Calculated properties

Calculations on the Al_Hf substitutional defect in the TaN(001)/m-HfO2(001)/TaN(001) heterostructure (3.2 Å from the electrode's outer plane at interface 1, in the monoclinic HfO2, at a site bonded to 1 N + 6 O, 7.5×10¹³ per cm²) with HSE06 (remark: one site in one model; the defect moves or rebonds away from this site; includes another atom's leaving its site) yield a number of Bader electrons that the electrode gains from the defect of -0.57 and a Bader charge of the Al atom of 1.71 e.
Calculations on N on O's site in a stack of amorphous Al2O3 between TiN(001) electrodes with 5.2 more O per nm² (1.9 Å from the electrode's outer plane at interface 1, at a site bonded to 2 Al + 1 Ti, 8.6×10¹³ per cm²) with GGA-PBEsol (remark: one site in one model) yield a number of Bader electrons that the electrode gains from the defect of -0.23 and a Bader charge of the N atom of -1.74 e.
Calculations on Ru on Al's site in a stack of amorphous Al2O3 between Ru(0001) electrodes (2.0 Å from the outermost atomic plane of the electrode at interface 1, coordinated by 3 O and 2 Ru, 10.5×10¹³ cm⁻²) with LAK (remark: one site in one model) yield a number of Bader electrons that the electrode gains from the defect of -0.81 and a Bader charge of the Ru atom of 0.76 e.
Calculations on W on Hf's site in a stack of orthorhombic Hf0.5Zr0.5O2 between W(001) electrodes (distance 1.7 Å to the electrode's outermost atomic plane, interface 1, bonds to 6 O, 7.5×10¹³ cm⁻²) with LAK (remark: one site in one model; the defect moves or rebonds away from this site; includes another atom's leaving its site) yield a number of Bader electrons that the electrode gains from the defect of -1.59 and a Bader charge of the W atom of 0.08 e.
Calculations on interstitial H in a stack of monoclinic HfO2(010) between TiN(001) electrodes with 7.5 more O per nm² (2.1 Å from the electrode's outer plane at interface 1, 9.4×10¹³ per cm²) with GGA-PBEsol (remark: one site in one model) yield a number of Bader electrons that the electrode gains from the defect of 0.40 and a Bader charge of the H atom of 0.63 e.
Calculations on interstitial F in a heterostructure of monoclinic ZrO2(010) between TiN(001) electrodes carrying 5.5 extra O per square nanometre (2.1 angstrom from the electrode's outer atomic plane at interface no. 1, 9.2×10¹³ per square centimetre) with LAK (remark: one site in one model) yield a number of Bader electrons that the electrode gains from the defect of -0.67 and a Bader charge of the F atom of -0.79 e.
Calculations on F on O's site in a stack of orthorhombic Hf0.5Zr0.5O2 between TiN(111) electrodes with 5.6 more O per nm² (1.3 Å from the electrode's outer plane at interface 2, at a site bonded to 3 Ti + 1 Zr, 6.3×10¹³ per cm²) with HSE06 (remark: one site in one model; run without spin) yield a number of Bader electrons that the electrode gains from the defect of 0.49 and a Bader charge of the F atom of -0.87 e.
With HSE06, we obtain for an O vacancy in a TaN(001)/amorphous Al2O3/TaN(001) stack (in amorphous Al2O3, 3.9 Å from the outermost electrode layer at interface 1, site with 4 Al nearest neighbours, areal density 8.0×10¹³ cm⁻²) (remark: one site in one model; includes another atom's leaving its site) a number of Bader electrons that the electrode gains from the defect of 0.00 and a shortest distance across the vacancy, Al-Al of 2.86 Å.
With r²SCAN, we obtain for O vacancy in amorphous SiO2 stack with TaN(001) electrodes and 4.0 extra O per nm² (2.2 Å from the outermost atomic plane of the electrode at interface 1, coordinated by 1 Si and 1 Ta, 8.0×10¹³ cm⁻²) (remark: one site in one model) a number of Bader electrons that the electrode gains from the defect of 0.28 and a shortest distance across the vacancy, Si-Ta of 3.36 Å.
Calculations on interstitial O in a heterostructure of monoclinic HfO2(010) between Mo(110) electrodes (1.4 angstrom from the electrode's outer atomic plane at interface no. 2, 9.4×10¹³ per square centimetre) with HSE06 (remark: one site in one model) yield a number of Bader electrons that the electrode gains from the defect of -0.89 and a Bader charge of the O atom of -1.35 e.
With LAK, we obtain for interstitial H in a stack of amorphous Al2O3 between Mo(110) electrodes (9.0 Å from the electrode's outer plane at interface 2, in the amorphous Al2O3, 8.9×10¹³ per cm²) (remark: one site in one model; unstable Bader basins) a number of Bader electrons that the electrode gains from the defect of 0.38 and a Bader charge of the H atom of 0.63 e.
With LAK, we obtain for interstitial H in a stack of monoclinic HfO2(010) between W(110) electrodes with 5.6 more O per nm² (1.3 angstrom from the electrode's outer atomic plane at interface no. 1, 9.4×10¹³ per square centimetre) (remark: one site in one model) a number of Bader electrons that the electrode gains from the defect of -0.52 and a Bader charge of the H atom of -0.56 e.
Calculations on La_Hf in the Ti3AlC(001)/a-HfO2/Ti3AlC(001) stack (2.7 Å from the outermost atomic plane of the electrode at interface 1, coordinated by 1 Al and 5 O, 7.2×10¹³ cm⁻²) with r²SCAN (remark: one site in one model) yield a number of Bader electrons that the electrode gains from the defect of -0.14, a length of the La atom's shortest bond, to O of 2.28 Å and a Bader charge of the La atom of 2.00 e.
Calculations on F_O in the Mo(110)/a-SiO2/Mo(110) stack with 1.8 excess O per nm² (in amorphous SiO2, 4.6 Å from the outermost electrode layer at interface 1, site with 2 Si nearest neighbours, areal density 8.9×10¹³ cm⁻²) with HSE06 (remark: one site in one model; includes another atom's leaving its site) yield a number of Bader electrons that the electrode gains from the defect of -0.72, a length of the F atom's shortest bond, to Si of 1.56 Å and a Bader charge of the F atom of -0.86 e.
With LAK, we obtain for an O vacancy in a stack of amorphous Al2O3 between W(110) electrodes (1.4 Å from the electrode's outer plane at interface 1, at a site bonded to 1 Al + 3 W, 8.8×10¹³ per cm²) (remark: one site in one model; unstable Bader basins) a number of Bader electrons that the electrode gains from the defect of 0.99.
Calculations on H substituting for O in a Pt(111)/monoclinic HfO2(010)/Pt(111) stack (1.7 Å from the outermost atomic plane of the electrode at interface 1, coordinated by 2 Hf and 1 Pt, 9.4×10¹³ cm⁻²) with HSE06 (remark: one site in one model; run without spin) yield a number of Bader electrons that the electrode gains from the defect of 0.73 and a Bader charge of the H atom of -0.18 e.